RPBE gives a regular Si–O bond near the SiO$_2$/Si$_{0.5}$Ge$_{0.5}$(001) interface, with the Si$_{0.5}$Ge$_{0.5}$ strained to Si (0.6 Å into the Si0.5Ge0.5 from interface 1, total charge 0, reaction: Si-O + NH3 → Si-NH2 + H-O) (remark: one path at one site in one model; the bonds that change differ from those named; more than one step, with one saddle converged; not checked against measurements) a forward barrier of 1.70 eV and a reverse barrier of 0.19 eV.
RPBE on rescaled rev-vdW-DF2 geometries gives inward diffusion of O at the Al-terminated NiAl(100) surface (1.5 O atoms/nm², from its most stable site on the surface to that up to 2.15 Å deep) (remark: not checked against measurements; run without spin, though it may be magnetic) an overall barrier (without zero-point energy) of 3.46 eV.
LAK on r2SCAN geometries gives an In atom (neighbours O at 2.05, 2.06, 2.19 and 2.45 Å; H at 1.83 Å; nearest metal In at 3.12 Å; 1.83 Å from the defect) at an O vacancy holding one H (charge +1; as H on metal; the missing O was bonded to 4 In; nearest metals In at 2.0 Å, In at 2.3 Å, In at 2.4 Å, In at 2.8 Å and In at 4.0 Å) in amorphous In2O3 (remark: such values missed their lab check, which had only other elements; a learned potential made the glass) a quadrupole coupling C_Q of ¹¹⁵In of -275 MHz and a field-gradient asymmetry η of 0.44.
r2SCAN on HSE06 geometries gives a Ga–O defect pair (Ga$_{Si}$–O$_{C}$) in 4H-silicon carbide (4H polytype, charge 0, spin 1/2, on the hexagonal site of Si and the quasi-cubic site of C, about C1 symmetry) a net spin on all the C atoms of 0.19 electrons, a net spin on all the Ga atoms of 0.03 electrons, a net spin on all the O atoms of 0.10 electrons and a net spin on all the Si atoms of 0.68 electrons.
RPBE//r2SCAN+rVV10 gives the reaction Pb* + 2 F* + H2(g) → Pb vacancy + PbHF(g) + HF(g) at a top Pb atom (originally bonded to 7 F) on β-PbF$_2$(111) surface (1.35 nm² cell) (remark: r2SCAN+rVV10 missed its lab check on which materials etch; may include a rearrangement of the surface; the vacancy's form may be peculiar to r2SCAN+rVV10) an overall reaction energy per atom removed of 4.12 eV.
PBEsol on r2SCAN geometries gives the recoil ejection of Al from the surface of initially bare Al(111), then modified (added O: 10.9 per nm²) (kick along the outward normal to the Al atom, which has 9 Al-Al and 3 Al-O bonds to the surface and lies 0.68 Å below the highest atom, 0.83 nm² cell at 0 K) (remark: the same calculation in r2SCAN missed its lab check on differences between elements' cohesive energies) a frozen-atom removal energy (to take neutral Al far away with every atom frozen) of 7.85 eV.
TASK on r2SCAN geometries gives Zn2SnO4 (P4122) with Zr on 6.25% of the Zn sites (1.5×10²¹ cm⁻³) (periodic array of neutral dopants, site beside 6 O, at the undoped r2SCAN lattice, site symmetry 2, no spin-orbit coupling) (remark: not checked against measurements; another form is close in energy, and other methods may prefer it) a band velocity relative to the undoped band's (corrected for the array's band folding, at the Fermi surface) of 0.88, a spectral weight kept by the unfolded band (at the Fermi surface) of 86 %, a share of the band on Zr (at the Fermi surface) of 6.3 % and a share of the band on the replaced atom before doping (at the Fermi surface) of 0.7 %.
DD-PBE0 on HSE06 geometries gives a C–Hf defect pair (C$_{O}$–Hf$_{Al}$) in corundum (aluminum oxide) (charge 0, spin 1/2, about C1 symmetry, nucleus: Al with 5 O at 1.87 to 2.06 Å and 1 C at 1.91 Å, 1.91 Å from the atom with the most spin) a quadrupole coupling eQVzz/h of ²⁷Al of -13.8 MHz and a net spin on the atom (in its Voronoi cell) of 0.005 electrons.
RPBE//rev-vdW-DF2 gives the reaction Rh(C2H4)2(acac)* → Rh(C2H4)(acac)* + C2H4* on Rh(111) precovered with 10.2 Si per nm² (1.57 nm² cell, acac: acetylacetonate) (remark: no saddle was found on the path; the clean surface's value is doubtful; further bonds break past the saddle; it binds differently on the clean surface) an energy of the proposed path's top less that on the clean surface, both relative to the gas of -2.19 eV.
PBEsol ΔSCF on r2SCAN geometries predicts that a W–Zr defect pair (W$_{Hf}$–Zr$_{Hf}$) in monoclinic hafnia (charge +2, atom: W with 7 O at 1.87 to 2.19 Å, part of the defect) (remark: such values missed their lab check, which had only other elements) has a core-level W 4f binding-energy shift (relative to W on Hf's site at charge +2) of -0.02 eV.
TASK on r2SCAN geometries predicts that cubic BN (F-43m) with Sn on 6.25% of the B sites (5.3×10²¹ cm⁻³) (periodic array of neutral dopants, at the undoped r2SCAN lattice, no spin-orbit coupling) (remark: the same calculation in HSE06 missed its lab check) has a calculated change in the band gap (undoped host with as many electrons in jellium) of -0.117 eV, an optical effective mass (undoped host with as many electrons in jellium) of 0.450 m_e and a unscreened plasma energy (undoped host with as many electrons in jellium) of 4.03 eV.
optB88-vdW//rev-vdW-DF2 predicts that the reaction Hf(CH3O)(MeCp)2(CH3)(g) + 1/2 Si2Cl6(g) → HfSi(s) + 2 cyclo[C(CH2)CHCHCHCH](g) + CO(g) + 1/2 H2(g) + CH4(g) + 3 HCl(g) (remark: this method missed its lab check, putting depositions too far uphill) has an electronic reaction energy of 7.96 eV, a reaction free energy with each gas at 1 bar (200 °C) of 3.29 eV, a reaction free energy with each gas at 1 bar (300 °C) of 2.45 eV and a reaction free energy with each gas at 1 bar (400 °C) of 1.62 eV.
HSE06 on r2SCAN geometries predicts that BeO (beryllium oxide) (P6$_3$mc, #186) (wurtzite structure, in tension along [0001], other stresses relaxed) (remark: the same calculation in r2SCAN missed its lab check) has an ideal tensile strength (estimated at r2SCAN's peak strain) of 32.6 GPa.
DFT (PBEsol) gives Be at an interstitial site (Be$_{i}$) in zinc-blende gallium arsenide (F$\bar{4}$3m, #216) (in the lowest form on its migration path) (remark: the same calculation in r2SCAN missed its lab check) an isotropic principal value of the elastic dipole (positive if it expands the crystal) (charge +2, Fermi level at the valence band top) of 5.0 eV.
LAK on r2SCAN geometries gives a Zn atom (bonded to 4 O and 1 H; to 5 O without the defect; 2.15 Å from the defect) at an O vacancy holding one H (charge -1; as H on metal; the missing O was bonded to 2 In and 2 Zn; nearest metals Zn at 1.8 Å, In at 1.8 Å, Zn at 2.3 Å, In at 2.3 Å and Zn at 3.3 Å) in indium zinc oxide (amorphous, 2 In per 1 Zn) (remark: such values missed their lab check; a learned potential made the glass; the structure isn't a minimum in HSE06; it may ionize in a larger cell; metals trap two of the electrons, and in HSE06 such forms are almost never as stable as charge +1) a quadrupole coupling C_Q of ⁶⁷Zn of 25.0 MHz.
DFT (r2SCAN) predicts that an H atom (of a hydroxyl; nearest O at 0.965 and 2.69 Å; its O has Zn at 2.13 Å (which has 5 O), In at 2.21 Å (6 O), Zn at 2.21 Å (5 O)) at interstitial H (charge -1; as a hydroxyl; nearest metals In at 2.7 Å, Zn at 2.7 Å, Zn at 2.7 Å, Ga at 2.9 Å and Zn at 3.0 Å) in amorphous indium gallium zinc oxide with an atomic ratio of In:Ga:Zn = 2:1:2 (remark: such values missed their lab check, which had only other elements; a learned potential made the glass; metals trap two of the electrons, and in HSE06 such forms are almost never as stable as charge +1; includes a lasting rearrangement of the glass) has a quadrupole coupling C_Q of ²H of 0.310 MHz and a field-gradient asymmetry η of 0.04.
harmonic transition-state theory on r2SCAN+rVV10//rev-vdW-DF2 gives decomposition of adsorbed HCOOH to adsorbed HCO and adsorbed OH on Ru(10$\bar{1}$5) with 8.9 preadsorbed O atoms per nm² (1.35 nm² cell) (remark: the same calculation in rev-vdW-DF2 missed its lab check on clean surfaces' barriers; the layer rearranges into a higher form than its reference, and a lower one may exist; the barrier may be too high, as the path starts above the reactants' lowest state; the search may have missed a lower arrangement of the layer) a log10 of the backward rate constant in s⁻¹ (300 °C, per site at unit coverages) of 3.1.
r2SCAN+rVV10 gives one N2 molecule on free-standing monolayer 1H-MoS2 with a vacancy of one Mo and three of its S neighbours (cut from the upper face) (chemisorbed) (remark: the defect has reconstructed, with an atom moved to another site; one such state, which may not be the lowest) a height of its centre of mass above the sheet's mid-plane of 2.28 Å, a lateral distance of its centre of mass from the defect's centre of 1.88 Å, an acute angle between the molecule's axis and the sheet's normal of 31 degrees, a Bader charge of the molecule of -0.12 e, a shortest distance from the molecule's N to the sheet's Mo of 2.21 Å and a N-N bond length in the molecule of 1.106 Å.
r2SCAN+rVV10 with HSE06 band edges gives B at an interstitial site (B$_{i}$) in ordered Mg$_{0.75}$Cd$_{0.25}$Te (P$\bar{4}$3m, #215) (an ordered alloy) (remark: a lower state may be missing; a further charge may be stable) a highest stable charge of 3 e and a lowest stable charge of -1 e.
r2SCAN+rVV10//rev-vdW-DF2 predicts that the reaction AlH(CH3)2* → Al(CH3)2* + H* on Al/Co-terminated CoAl(110) precovered with 14.3 Al per nm² (0.91 nm² cell) (remark: the same calculation in rev-vdW-DF2 missed its lab check on clean surfaces' barriers; an adsorbed state may be short-lived; the slab's lower magnetic state isn't used) has a reverse activation barrier from the separately adsorbed products of 0.01 eV.
RPBE on rescaled rev-vdW-DF2 geometries predicts that the Si/Ti-terminated (131) surface of C54-structured TiSi$_2$ containing one H-on-Si point defect at a depth of 2.8 Å (axes a < b < c, H sits at the side of the vacancy, whose formation is included) (remark: the same calculation in rev-vdW-DF2 missed its lab check on pure metals; metastable, as a structure with a displaced host atom lies lower) has a substitution energy (H taken from gaseous ½ H2, Si returned to solid Si) of 2.11 eV and a segregation energy (from the like site 4.6 Å deep, negative if this site is favored) of -0.09 eV.
CCSD(T) with a fixed core hole on r2SCAN+rVV10 geometries gives an N atom (bonded to C and N) of gaseous 1,2,4-triazole (isolated molecule) a core-level N 1s binding-energy shift (relative to N bonded to 3 H in gaseous NH3) of 0.40 eV.
HISS gives an interface-adjacent H interstitial in the Al$_2$O$_3$/Al$_{0.25}$Ga$_{0.75}$N(0001) heterostructure (5.0 Å into the Al0.25Ga0.75N from interface 2, the N face, (000-1), of Al0.25Ga0.75N against Al2O3, bonded to 1 N at charge +1, bonded to 2 Al + 1 Ga at charge -1) (remark: one site in one model; the same calculation in HSE06 missed its lab check) an effective correlation energy U (charge 0) of -2.85 eV.
hybrid DFT (HSE06) gives Ti-site Os (Os$_{Ti}$) in tetragonal STO (net spin 2 μB at charge +2 and 3 μB at charge +1) (remark: the carrier changes its orbital on the way; depends on the cell's size; may include a distortion of the host itself; such barriers missed their lab check, and real ones can be far lower) a classical capture barrier from the configuration-coordinate curves (electron capture at charge +2) of 0.37 eV, a Marcus capture barrier (electron capture at charge +2) of 0.38 eV and a Marcus capture barrier (hole capture at charge +1) of 0.04 eV.
DFT (r2SCAN) predicts that interstitial Fe in β-Ga2O3 (C2/m) (charge +3, 5 unpaired electrons) has a distance from Fe to O (the 2 nearest O) of 1.85 Å, a stretching force constant between Fe and O (the 2 nearest O) of 13.9 eV/Å², a distance from Fe to O (the 3rd nearest O) of 1.95 Å, a stretching force constant between Fe and O (the 3rd nearest O) of 7.6 eV/Å², a distance from Fe to O (the 4th nearest O) of 2.08 Å and a stretching force constant between Fe and O (the 4th nearest O) of 2.3 eV/Å².
optB88-vdW//rev-vdW-DF2 gives the elementary step SiBrI$_3$* → SiI$_3$* + Br* on Si-terminated MoSi$_2$(10$\bar{1}$1) (hexagonal phase) (remark: not checked against measurements; the surface itself rearranges; an adsorbate has partly split) a reaction energy (each species adsorbed separately) of -1.39 eV.
r2SCAN-D4/SMD//B3LYP-D4 with 12 explicit outer waters gives the aqueous equilibrium [Ce(C6H5O7)(H2O)5]⁺ ⇌ [Ce(C6H5O7)(OH)(H2O)4] + H⁺ (ligand, in any protonation state: citrate) (remark: the same calculation in ωB97M-V/SMD missed its lab check; the method's mean absolute error on like measurements is 2.6 log units) a pKa at 25 °C of 6.3.
r2SCAN+rVV10 predicts that one HF molecule in amorphous As2Se3 (at one cell's lowest site, centred 2.83 Å from the nearest atom of the undisturbed glass, closest contact H to Se 2.12 Å) (remark: not checked against measurements; a learned potential made the glass) has a solution energy (from the free gas, negative if bound) of -0.52 eV and a zero-point correction to the solution energy of 0.04 eV.
DD-PBE0 on HSE06 geometries gives Zn-site Rh (Rh$_{Zn}$) in wurtzite zinc oxide (charge +2, spin 1/2, about Cs symmetry, nucleus: Zn with 4 O at 1.94 to 2.00 Å, 3.4 Å from the atom with the most spin, mean of 2 alike) a quadrupole coupling eQVzz/h of ⁶⁷Zn of 18.0 MHz and a net spin on the atom (in its Voronoi cell) of 0.010 electrons.
r2SCAN+rVV10 predicts that the band of the C-H stretch of CH3 bonded to N (the higher in wavenumber of 2 such; one mode per cell) at the reacting site after the step Hf(NEtMe)4 → Hf(NEtMe)3* + NEtMe* on bare Ge(100), with buckled dimers (p(2×2)) (1.3 nm² cell) (remark: the product may have lower forms) has a mean length of the stretching bonds of 1.102 Å and a Cartesian force constant between the bond's two atoms (along the bond) of 27.1 eV/Å².
r2SCAN+rVV10 gives Sn_6 cluster on β-Si$_3$N$_4$(10$\bar{1}$0) with 4.5 NH$_2$ and 4.5 NH groups per nm² (lowest form found, unreacted with the surface) (remark: this method missed its lab check) a binding energy per atom against free atoms (positive if bound) of 2.87 eV, an energy to split into adsorbed clusters of 4 and 2 atoms of 2.50 eV and an energy to split into adsorbed clusters of 3 and 3 atoms of 3.69 eV.
hybrid DFT (HSE06) gives a Li–Mg defect pair (Li$_{Zn}$–Mg$_{Zn}$) in InGaZnO$_4$ (IGZO) (P2/m, #10) (Ga and Zn ordered in rows, charge 0, spin 1/2, about C1 symmetry, nucleus: Ga with 4 O at 1.84 to 1.88 Å, 2.65 Å from the atom with the most spin) (remark: the isotropic part lacks core polarization) a principal ⁶⁹Ga hyperfine value (smallest in size) of -31.8 MHz, a principal ⁶⁹Ga hyperfine value (middle in size) of -32.2 MHz and a principal ⁶⁹Ga hyperfine value (largest in size) of -33.0 MHz.